PBEsol on r2SCAN geometries run on indium interstitial in amorphous Ta2O5, charge +2, Fermi level at mid-gap, mean over cells' lowest sites (remark: not checked against measurements; a learned potential made the glass) finished: solution energy (against bulk In) = -0.27 eV, solution energy (against a free In atom) = -2.99 eV
transition-state theory on rev-vdW-DF2//r2SCAN+rVV10 run on H-terminated Si(001)-(2×1) except at the reaction site, reaction Ge2H6(g) → GeH3* + GeH3* (dissociative adsorption; GeH3 goes to the Si atom and GeH3 to the As atom) at the two atoms of one dimer (bare Si and bare As), 2.36 nm² cell (remark: r2SCAN+rVV10 missed its lab check on barriers) finished: log10 of the rate constant of crossing the barrier in s⁻¹ (from the adsorbed state, 800 °C) = 10.3, log10 of the rate constant of crossing the barrier in s⁻¹ (from the adsorbed state, 1000 °C) = 10.6
DFT (r2SCAN) run on Al2Cu in I4/mcm, v_Al defect finished: relaxation volume (192-site supercell) = -3.9 Å³, distance from the vacant site to the nearest Cu atom = 2.59 Å
RPBE run on Cu(111)-supported Sn2 cluster, lowest form found, unreacted with the surface (remark: the same calculation in r2SCAN+rVV10 missed its lab check) finished: binding energy per atom against isolated adatoms (positive if bound) = 0.17 eV, energy to detach one atom as an isolated adatom = 0.33 eV, binding energy per atom against free atoms (positive if bound) = 3.00 eV
TASK on r2SCAN geometries run on W-doped β-Ga2O3 (C2/m, 4.17% of Ga sites substituted, 1.6×10²¹ cm⁻³), periodic array of neutral dopants, site beside 6 O, at the undoped r2SCAN lattice, site symmetry m, no spin-orbit coupling (remark: not checked against measurements) finished: share of the conduction band edge on W = 3.1 %, spin splitting of the conduction band edge (minority minus majority) = 0.044 eV
rev-vdW-DF2 run on Ge(100)-(2×1), with one H on each dimer atom, band of the antisymmetric C-H stretch of CH3 bonded to C (6 modes per cell) at the reacting site after the step Ge-H* + Hf(NEtMe)4 → Ge-Hf(NEtMe)3* + HNEtMe, 1.3 nm² cell (remark: the product may have lower forms) finished: harmonic wavenumber (intensity-weighted mean) = 3012 cm-1
r2SCAN ΔSCF run on amorphous InGaZnO4, In atom (neighbours O at 2.08, 2.14, 2.21 and 2.30 Å; H at 1.73 Å; nearest metal Zn at 3.23 Å; 1.73 Å from the defect) at interstitial H (charge -1; as H on metal; nearest metals In at 1.7 Å, Ga at 1.9 Å, Ga at 2.9 Å, In at 3.4 Å and In at 3.5 Å) (remark: not checked against measurements; a learned potential made the glass; usually not the lowest form at this charge; without the cell's charged background, about 0.2 eV higher per unit of positive charge) finished: core-level In 3d binding-energy shift (relative to its element's mean in the defect-free film) = 0.13 eV
LAK on r2SCAN geometries run on β-Ga2O3 (C2/m) with Cl on 5.56% of the O sites (3.2×10²¹ cm⁻³), periodic array of neutral dopants, site beside 3 Ga (1 of them tetrahedral), at the undoped r2SCAN lattice, no spin-orbit coupling (remark: the same calculation in HSE06 missed its lab check) finished: rise of the absorption edge (undoped host with as many electrons in rigid bands) = 1.893 eV, optical effective mass (undoped host with as many electrons in rigid bands) = 0.587 m_e, unscreened plasma energy (undoped host with as many electrons in rigid bands) = 2.73 eV
DFT (r2SCAN) run on a-In–Ga–Zn–O with cation ratio In:Ga:Zn = 1:1:2, O atom (neighbours Zn at 1.89 Å (which has 4 O), Ga at 1.92 Å (4 O), Ga at 1.95 Å (4 O), Zn at 2.09 Å (4 O)), defect-free, quenched sample 6 (remark: not checked against measurements; a learned potential made the glass) finished: initial-state O 1s binding-energy shift (relative to its element's mean in the defect-free film) = 1.24 eV
DFT (r2SCAN) run on substitutional Ag on the Ta site in amorphous Ru50Ta50, mean over sites (remark: not checked against measurements; a learned potential made the glass; only 2 sites gave a value) finished: substitution energy (against bulk Ag and bulk Ta) = 1.46 eV
ωB97M-V//ωB97X-D3(BJ) run on the gas-phase dissociation Ir(EtCp)(cod)⁺ → Ir(cod)⁺ + EtCp, cod: 1,5-cyclooctadiene (remark: not checked against measurements) finished: dissociation energy at 0 K = 4.40 eV
transition-state theory on r2SCAN+rVV10 run on non-crystalline HfO2 with 6.7 surface OH groups per square nanometer, reaction Hf(NMe2)4 → HfC8H24N4(H)* (in which the surface's O-H bond parts, with what it took from the surface in brackets; Hf(NMe2)4 = tetrakis(dimethylamido)hafnium) at a full inhibitor layer of benzenethiol (bound by PhSH + OH* → C6H5S* + H2O; 4.2 per nm²), 1.19 nm² cell, gas at 10 Pa (remark: not checked against measurements; a product has no bond to the surface, and might desorb; an unconfirmed saddle; one patch of a glass that a learned potential made; other bonds change too; with estimated vibrations) finished: log10 of the reverse rate constant in s⁻¹ (250 °C) = -0.6
r2SCAN+rVV10 run on one silver atom on an unsupported 1H-MoS2 monolayer with two neighbouring columns of sulfur removed (remark: not checked against measurements) finished: barrier to pass through the sheet from where it lands = 2.89 eV
rev-vdW-DF2 run on one I atom replacing one Al atom 4.0 Å under the Al-terminated (110) face of Al3Ti finished: height of I above the clean surface's top atoms = -3.92 Å, displacement of I from the lattice site = 0.04 Å, distance from I to the nearest Ti = 2.68 Å, distance from I to the nearest Al = 3.00 Å, Bader charge of I = -1.12 e, largest displacement of a host atom = 0.17 Å
DFT (PBEsol) run on CSi in F-43m finished: lattice constant a = 4.359 Å [observed: a = 3.073, c = 7.57 Å (β (3C), hexagonal setting of cubic cell)]
r2SCAN+rVV10//rev-vdW-DF2 run on SiH2Cl2* dissociation to SiH2Cl* + Cl* over Si-precovered, Si-terminated CoSi2(111) (16.1 adatoms/nm²), 1.12 nm² cell (remark: the same calculation in rev-vdW-DF2 missed its lab check on clean surfaces' barriers) finished: activation barrier from the adsorbed reactant = 0.79 eV, reverse activation barrier from the separately adsorbed products = 1.81 eV, energy of the transition state relative to the gas-phase reactant = 0.45 eV
r2SCAN-D4/SMD//B3LYP-D4 run on reaction SiF2(OSiH3)2 + H2O → SiH3(OH) + SiF2(OH)(OSiH3) in aqueous solution, undissociated molecules at 1 mol/L in pure water, no explicit solvent (remark: checked against only a few measurements) finished: Gibbs energy of reaction at 25 °C = 5.5 kJ/mol
DFT (PBEsol) run on clean (2 × 1) Si(001) surface, band of the symmetric Si-Cl stretch of Cl bonded to Si (one mode per cell) at the reacting site after the step SiH2Cl2(g) → SiHCl2* + H* (at neighbouring atoms of two dimers in one row (bare Ge and bare Ge)), 2.4 nm² cell (remark: not checked against measurements; the product may have lower forms) finished: infrared intensity (per cell, field normal to the surface) = 16 km/mol
HSE06+rVV10 on r2SCAN+rVV10 geometries run on one Li atom on suspended graphene with a H-saturated double vacancy, each of its 4 edge atoms bearing one H (remark: not checked against measurements) finished: barrier to pass through the sheet from where it lands = 0.73 eV
CCSD(T)//ωB97X-D3(BJ) run on gaseous MoCl(NMe2), name: chloro(dimethylamido)molybdenum (remark: not checked against measurements; a ground state's spin is unsure) finished: adiabatic electron affinity = 1.07 eV, anion vertical detachment energy = 1.39 eV
ωB97X-D3(BJ) run on gaseous ScCp2, name: bis(cyclopentadienyl)scandium finished: Hirshfeld charge on the Sc atom = 0.34 e, Hirshfeld charge on each cyclopentadienyl ligand = -0.17 e, Hirshfeld spin population on the Sc atom = 0.77, Hirshfeld spin population on each cyclopentadienyl ligand = 0.12
DFT (r2SCAN) run on Mo in Im-3m, 1/2[11-1](112) slip (remark: not checked against measurements) finished: unstable stacking fault energy (relaxed only along the normal) = 1591 mJ/m², fraction of the slip at the energy's maximum (relaxed only along the normal) = 0.43, greatest restoring stress (relaxed only along the normal) = 23.70 GPa
PBE0-D3(BJ)//ωB97X-D3(BJ) run on the gas-phase dissociative electron attachment e⁻ + InMe2(SMe) → InMe2 + SMe⁻ (remark: not checked against measurements) finished: thermochemical threshold energy at 0 K = 1.37 eV
rev-vdW-DF2//r2SCAN+rVV10 run on amorphous Al2O3 with 7.2 OH per nm², reaction [C6H5N]H* + AlMe3 → [C6H5N]AlMe2* + CH4 (AlMe3 = trimethylaluminium) at a full inhibitor layer of aniline (bound by aniline + OH* → C6H6N* + H2O; 4.5 per nm²), 1.11 nm² cell (remark: not checked against measurements; one patch of a glass that a learned potential made; the slab has a lower form) finished: transition-state energy (relative to the separated reactants) = 1.75 eV, activation barrier (from the adsorbed state) = 2.13 eV, reaction energy (from the separated reactants to the adsorbed products) = 0.67 eV, reaction energy (from the separated reactants to the separated products) = 0.15 eV